Computed values

Q: What does GGA-PBEsol give for S_N in HgCoC₄N₄Se₄ (P1, triclinic) (1 of 8 replaced) (remark: doubtful: the cell isn't fully relaxed)?
A: The calculated widest band gap in the vicinity of the Fermi level is 0.236 eV and the calculated gap between the highest occupied and lowest unoccupied levels is 0.186 eV.

Task: estimate the GGA-PBEsol result for the (100) surface of Pr2O2Te (I4/mmm) (7.9 Å film).
Answer: D(E) averaged from about 0.2 eV below to about 0.2 eV above E_F 2.586 states/eV per atom, degree of spin polarisation around E_F 100 % and maximum atom-resolved spin moment 1.844 μB

Q: What does PBEsol+D3(BJ) give for Al_Sn in In₂SnBi₂ (C2/m, monoclinic) (x_Al = 25%) (remark: doubtful)?
A: The D(E) averaged from about 0.4 eV below to about 0.4 eV above E_F is 0.469 states/eV per atom.

Q: What does r2SCAN meta-GGA give for a neutral Mg vacancy in MgSc3N (Pm-3m) (35-atom cell)?
A: The D(E) averaged from about 0.4 eV below to about 0.4 eV above E_F is 0.753 states/eV per atom.

Q: What does GGA-PBEsol give for Zn_Al in YIrAl₄Si₂ (P4/mmm, tetragonal) (1 of 16 replaced)?
A: The D(E) averaged from about 0.4 eV below to about 0.4 eV above E_F is 0.322 states/eV per atom.

Q: What does HSE06 hybrid DFT give for the (010) surface of B4P2AsSb (Cm) (6.7 Å film)?
A: The ionization energy is 5.9 eV.

Task: estimate the r2SCAN meta-GGA result for v_N× (site 6 of 6) in Sc₃In₂GaN₆ (Amm2, orthorhombic) (24-site supercell, all Δμ = 0 relative to the elemental phases).
Answer: defect formation enthalpy ΔH_f 3.2 eV

Task: estimate the r2SCAN meta-GGA result for As_Cu× in Sr₂PdCuAs₂ (P6̄m2, hexagonal) (periodic cell with 24 atoms).
Answer: average outward movement of the atoms coordinating the defect site 0.232 Å and maximum host-atom displacement 0.232 Å

Q: What does GGA-PBEsol give for a thin film exposing the (100) face of Zr₂AlSi₂ (ca. 8 Å thick, in the ordered crystal's own setting, outermost Al sites occupied by Sn)?
A: The D(E) averaged from about 0.2 eV below to about 0.2 eV above E_F is 0.442 states/eV per atom.

Task: estimate the HSE06 hybrid DFT result for a neutral Au interstitial in Au3Ag7In2 (P3m1) (48-atom cell).
Answer: D(E) averaged from about 0.4 eV below to about 0.4 eV above E_F 0.256 states/eV per atom

Q: What does vdW-DF-C09 give for a (100) film of TaRuRhGe (about 8 Å thick)?
A: The D(E) averaged from about 0.2 eV below to about 0.2 eV above E_F is 0.738 states/eV per atom.

Task: estimate the HSE06 hybrid DFT result for Sr₂MgRhO₆(100) surface (I4/m, tetragonal) (film 5.5 angstroms in thickness) (remark: not the ground state).
Answer: net spin moment 0.3 μB/atom

Task: estimate the GGA-PBEsol result for Sc₆Ru₅Ag(001) surface (Immm, orthorhombic) (film 13.5 angstroms in thickness).
Answer: vacuum work function 4.1 eV

Q: What does HSEsol give for FePt₄Ni₃(100) surface (I4/mmm, tetragonal) (film 3.8 angstroms in thickness)?
A: The vacuum work function is 5.2 eV.

Q: What does r2SCAN+rVV10 give for As_Al× (site 2 of 2) in InAl₂BAs₄ (R3m, rhombohedral) (periodic cell with 32 atoms) (remark: doubtful)?
A: The net spin magnetisation per cell is 0.222 μB and the maximum atom-resolved spin moment is 0.042 μB.

Q: What does GGA-PBEsol give for Zr₂TiPt₄Si₄ (Immm, orthorhombic)?
A: The cell volume per atom is 16 Å³/atom.

Task: estimate the r2SCAN meta-GGA result for P substituting for Bi in tetragonal zircon BiVO4 (I41/amd) (1 in 6).
Answer: substitutional energy 0.9 eV

Task: estimate the r2SCAN+rVV10 result for the (010) surface of HfTiNi2 (P21/m) (9.9 Å film).
Answer: calculated bandgap energy 0.0 eV

Task: estimate the GGA-PBEsol result for the (100) surface of BaZnO2 (Pnma) (6.0 Å film).
Answer: ionization energy 3.3 eV

Q: What does r2SCAN meta-GGA give for v_Rh× (12-fold site) in SrRh₆SiAs₃ (P6̄m2, hexagonal) (periodic cell with 33 atoms)?
A: The average outward movement of the atoms coordinating the defect site is -0.023 Å and the maximum host-atom displacement is 0.078 Å.

Q: What does r2SCAN+SOC give for Ba₅Sr₄Mg(101) surface (P4/mmm, tetragonal) (film 17.2 angstroms in thickness)?
A: The D(E) averaged from about 0.2 eV below to about 0.2 eV above E_F is 1.498 states/eV per atom.

Q: What does TM give for Bi₄Sb₂Se₉ (P1̄, triclinic)?
A: The calculated bandgap energy is 0.4 eV.

Task: estimate the r2SCAN meta-GGA result for a neutral Ti vacancy (12-fold site) in Ti6BP2 (P-62m) (27-atom cell).
Answer: D(E) averaged from about 0.4 eV below to about 0.4 eV above E_F 0.615 states/eV per atom

Q: What does HSE06 hybrid DFT give for MgCd3S2Te2 (Cm)?
A: The heat of formation is -0.8 eV atom⁻¹.

Task: estimate the SOGGA11 result for Bi_Sb in ordered ZnSnP₁.₅Sb₀.₅ (C2, monoclinic) (1 of 4 replaced) (remark: doubtful: it includes the strain energy of another functional's geometry).
Answer: substitutional energy 0.2 eV

Task: estimate the GGA-PBEsol result for the (110) surface of YSc4 (I4/m) (5.2 Å film).
Answer: vacuum work function 3.0 eV

Task: estimate the optPBE-vdW result for v_W× (site 1 of 3) in W₃Si₅C₈ (Pm, monoclinic) (periodic cell with 64 atoms) (remark: doubtful: the result may owe much to the strain of another method's geometry).
Answer: D(E) averaged from about 0.4 eV below to about 0.4 eV above E_F 0.283 states/eV per atom

Q: What does r2SCAN meta-GGA give for Pt_Sc in rhombohedral ScCuO₂ (1 of 7 replaced)?
A: The a-axis lattice constant is 3.207 Å, the cell length c is 17.14 Å, the average distance from the dopant site to its 6 nearest neighbors is 2.167 Å and the change in average atomic volume is 0.060 %.

Q: What does TASK give for ZrNb₂WS₈ (Pmm2, orthorhombic)?
A: The D(E) averaged from about 0.4 eV below to about 0.4 eV above E_F is 0.451 states/eV per atom.

Q: What does GGA-PBEsol give for the (10-10) surface of NbWMn4 (P-3m1) (8.1 Å film)?
A: The net spin moment is 0.4 μB/atom.

Task: estimate the DFT-LDA result for v_Se× (site 2 of 2) in Y₆SiAs₂Se₃ (C2/m, monoclinic) (36-site supercell, all Δμ = 0 relative to the elemental phases) (remark: doubtful: it includes the strain energy of another functional's geometry).
Answer: defect formation enthalpy ΔH_f 4.7 eV

Q: What does DFT-LDA give for a neutral Se vacancy (site 1 of 5) in Zn6Se5Te (Cm) (36-atom cell)?
A: The calculated widest band gap in the vicinity of the Fermi level is 1.101 eV and the calculated gap between the highest occupied and lowest unoccupied levels is 1.101 eV.